| formula | space group | functional | enthalpy of formation [eV atom⁻¹] |
|---|---|---|---|
| MgHf2B6 | P6/mmm | DFT-r2SCAN | -0.8 |